Calculated properties

According to GGA-PBEsol, Pb3O4 [P42/mbc] has a formation energy of -1.1 eV/atom. Experiment gives Pb3O4 (P42/mbc) a formation enthalpy of -734.7 kJ/mol (tetragonal, 298 K).
At the r²SCAN level, the (110) surface plane of In2PAs [P4/mmm] (11.1 Å thin film) (remark: doubtful) shows a density of states within about 0.2 eV of the Fermi level of 0.592 states/eV per atom.
At the r²SCAN level, Pd at the Ga position (Pd_Ga) in Ga2Se2Te [I41md] (1-in-12 replacement) shows a computed widest gap near the Fermi level of 1.188 eV and a computed gap between filled and empty levels of 0.000 eV.
According to r2SCAN+rVV10, the (101) surface plane of IrNiSn4 [P4/mmm] (10.9 Å thin film) (remark: doubtful) has a work function of 4.4 eV.
At the rVV10 level, CuS2C2O6F6 [P-1] (remark: doubtful) shows an electron effective mass of 4.15 m_e.
According to BEEF-vdW, Pd2In [C2/m] has a density of states within about 0.2 eV of the Fermi level of 0.292 states/eV per atom.
According to r²SCAN, the (110) surface plane of magnesium dicarbide (MgC2) [P42/mnm] (13.9 Å thin film) has an electron affinity of 3.9 eV.
At the HSE level, the neutral H interstitial (H_i) in Fe9PtPdNi [Amm2] (24-site supercell) shows a net spin moment of the cell of 56.73 μB and a largest spin moment on one atom of 3.257 μB.